DFT results

At the HSE06 level, a Cl–vacancy defect pair (Cl_i–V_Si) in c-silicon (in its lowest form at each charge) (remark: a charge isn't stable at this strain) shows a change in defect formation energy at -2% biaxial strain in the (001) plane, most favorable orientation, charge state +2, Fermi level at the VBM of 256 meV and a change in defect formation energy at +2% biaxial strain in the (001) plane, most favorable orientation, charge state +2, Fermi level at the VBM of 91 meV.

According to r2SCAN, an O atom (neighbours Ga at 1.94 Å (which has 4 O), Zn at 2.00 Å (4 O), Zn at 2.03 Å (4 O), Zn at 2.09 Å (4 O); 2.73 Å from the defect) at an O vacancy (charge +1; the missing O was bonded to 1 In, 1 Ga and 2 Zn; nearest metals Ga at 1.8 Å, Zn at 2.2 Å, In at 2.5 Å, Zn at 2.6 Å and Zn at 3.2 Å) in amorphous In-Ga-Zn-O (In:Ga:Zn = 1:1:4) (remark: not checked against measurements; a learned potential made the glass; this form is never the stable one in HSE06) has an isotropic component of the ¹⁷O hyperfine tensor of -58.2 MHz, a ¹⁷O HFC tensor principal value of least magnitude of -46.1 MHz, an intermediate-magnitude principal value of the ¹⁷O hyperfine tensor of -46.3 MHz and a largest-magnitude principal value of the ¹⁷O hyperfine tensor of -82.3 MHz.

At the HSE06 ΔSCF on r2SCAN+rVV10 geometries level, a Si atom (in C5H15N2Si; bonded to 2 N and C, and to O of the surface) of the adsorbed product of the step O-H* + SiMe2(NMe2)2 → O-SiMe(NMe2)2* + CH4 on amorphous SiO2 with 4.1 OH groups/nm² (coverage 0.69 per nm²) (remark: not checked against measurements; one small patch, and a learned potential made the glass; the surface is metastable, as it has a lower form; the product may have lower forms) shows a Si 2p3/2 core-electron binding energy shift (ΔCEBE) relative to Si attached to 2 N and 2 C in gaseous (Me2N)2SiMe2 of 1.12 eV.

At the HSE06 on r2SCAN geometries level, an In atom (neighbours O at 2.00, 2.11, 2.13, 2.22 and 2.46 Å; nearest metal Ga at 2.89 Å; 2.68 Å from the defect) at an O vacancy (charge +2; the missing O was bonded to 2 In and 1 Zn; nearest metals Zn at 2.2 Å, In at 2.3 Å, In at 2.7 Å, Zn at 3.2 Å and In at 3.3 Å) in amorphous In-Ga-Zn-O (In:Ga:Zn = 5:1:3) (remark: such values missed their lab check, which had only other elements; a learned potential made the glass) shows a QCC C_Q for In-115 of -394 MHz and a η_Q of 0.47.

According to HSE06, Ti on Sn's site in rutile SnO2 in P42/mnm (charge +1, spin 1/2, about C2v symmetry, nucleus: Sn with 6 O at 2.06 to 2.09 Å, 3.73 Å from the atom with the most spin, mean of 2 alike) has a ∫(ρ↑ − ρ↓) dV over the atom's Voronoi cell of 0.000 electrons.

According to LAK on r2SCAN geometries, an O atom (bonded to 2 Ga and 1 Zn; to 2 Ga and 2 Zn without the defect; 2.46 Å from the defect) at an O vacancy holding one H (charge +1; as H on metal; the missing O was bonded to 1 In, 2 Ga and 1 Zn; nearest metals Ga at 2.0 Å, Ga at 2.2 Å, Zn at 2.2 Å, In at 2.6 Å and Ga at 2.9 Å) in amorphous In-Ga-Zn-O (In:Ga:Zn = 2:3:1) (remark: such values missed their lab check; a learned potential made the glass; includes a lasting rearrangement of the glass) has a NQCC C_Q for ¹⁷O of 5.89 MHz.

At the r2SCAN-D4//ωB97X-D3(BJ) level, the electron-impact fragmentation of CuH2 gas into the cation CuH⁺ and the atomic anion H⁻ (remark: not checked against measurements) shows a reaction threshold energy from thermochemistry at 0 K of 10.38 eV.

At the RPBE + a wind-force scattering model level, the migration of a lattice Ni atom into a neighboring V_Ni site in Al3Ni in Pnma (3.77 Å jump with fractional vector 0.5, 0, -0.39) (remark: the same calculation in r2SCAN missed its lab check; its sign is often wrong in transition metals; the jump passes through an intermediate minimum) shows an electromigration wind-force coefficient K, Z*_wind × ρ, with j parallel to the jump vector (negative = force in the direction of electron flow) of -249 micro-ohm cm.